First-principles data

- amorphous In2O3, reaction In-O + NH3 → In-NH2 + H-O of one molecule with one In-O bond, mean over 3 typical bonds: r2SCAN+rVV10 (remark: this method missed its lab check on reaction energies; a learned potential made the glass; the search is unsure in glasses with a metal; at some sites the attacked bond doesn't fully break; at some sites it includes a lasting rearrangement of the glass) reaction energy (from the free gas and the empty glass, negative if favourable) 1.72 eV
- bare Pt(111), reaction B2H6 → H* + B2H5* (dissociative adsorption), 1.07 nm² cell: r2SCAN+rVV10 (remark: not checked against measurements; its electronic state is in doubt; other bonds change too) reaction energy (from the separated reactants to the product) -2.17 eV
- surface step Al(CH$_{3}$)$_{3}$I* + ZrI$_{3}$* → Al(CH$_{3}$)$_{2}$I* + Zr(CH$_{3}$)I$_{3}$* at the Al-terminated (110) facet of D0_23-type ZrAl$_{3}$: r2SCAN+rVV10//rev-vdW-DF2 (remark: this method puts whole depositions too far uphill; an adsorbate has partly split) reaction energy (each species adsorbed separately) -0.90 eV
- reaction H2* → 2 H* on Ni/Si-terminated NiSi(010) (axes b < a < c): rev-vdW-DF2 (remark: not checked against measurements) reaction energy (each species adsorbed separately) -0.80 eV
- otherwise clean Si(001)-2×1 with an in-plane strain of +1.5%, reaction SiH2Cl* → SiHCl* + H* (decomposition of an adsorbed fragment; the group's H moves to a surface Si atom that is two bonds from its site) at the two atoms of one dimer (Si-SiH2Cl and Si-Cl), 2.44 nm² surface cell: r2SCAN+rVV10 (remark: not checked against measurements; a bare dimer is flat rather than buckled in some state; on this stretched face a flat dimer may be lower; the reference surface relaxed to a lower form) reaction energy (to the product, at the best site found) -0.93 eV
- reaction NH$_{3}$* + O* → NH$_{2}$* + OH* on Rh(111) precovered with 11.9 O per nm², surface cell area 1.01 nm²: RPBE//rev-vdW-DF2 (remark: not checked against measurements) reaction energy (each species adsorbed separately) 0.93 eV
- decomposition of SiCl$_{2}$F* into SiClF* and Cl* over Si/Ti-terminated TiSi$_{2}$(131) in the C54 phase (lattice constants ordered a < b < c): RPBE//rev-vdW-DF2 (remark: not checked against measurements) reaction energy (each species adsorbed separately) -0.80 eV
- reaction Hf(CH3)(NH3)Cp2* → Hf(CH3)(NH2)Cp2* + H* on Hf/N-terminated HfN(100): RPBE//rev-vdW-DF2 (remark: this method puts whole depositions too far uphill) reaction energy (each species adsorbed separately) -1.37 eV
- organosilicate glass (SiCOH) with 25% of its bridges as Si-CH$_{2}$-Si (Si$_{32}$C$_{16}$O$_{48}$H$_{32}$ model), reaction Si-O + H2S → Si-SH + H-O of one molecule with one Si-O bond, one typical bond, r = 1.62 Å, θ(Si–O–Si) = 133°, nearest neighbors of attacked Si: 3 O and 1 C, of leaving O: 2 Si: rev-vdW-DF2 on r2SCAN+rVV10 geometries (remark: the same calculation in r2SCAN+rVV10 missed its lab check on reaction energies; the glass is a bond-switching model; the attacked bond doesn't fully break) reaction energy (from the free gas and the empty glass, negative if favourable) 1.64 eV
- conversion of adsorbed HCOOH to adsorbed COOH plus adsorbed hydrogen on Ru(10-15) covered beforehand by 1.2 DMBD per nm², 1.69 nm² cell, dmbd: 2,3-dimethylbutadiene: r2SCAN+rVV10//rev-vdW-DF2 (remark: not checked against measurements; an adsorbed state may be short-lived) reaction energy (each species adsorbed separately) -0.65 eV
- reaction Al(Me-amd)I2* → AlI2* + Me-amd* on Al/Cu-terminated η2-CuAl(001) (axes b < c < a), Me-amd: N,N'-dimethylacetamidinate: RPBE//rev-vdW-DF2 (remark: this method puts whole depositions too far uphill) reaction energy (each species adsorbed separately) -0.24 eV
- Cl-passivated Ge(001)-(2×1), reaction SiH3(g) + Cl* → SiH3Cl(g) (abstraction by a radical) at a surface Sn atom next to Ge, 2.56 nm² surface cell: HSE06-D3(BJ)//r2SCAN+rVV10 with a CCSD(T) cluster correction (remark: not checked against measurements) reaction energy (from the separated reactants to the separated products) -1.29 eV, reaction energy (from the separated reactants to the adsorbed products, before desorption) -1.61 eV, desorption energy of the gaseous product 0.32 eV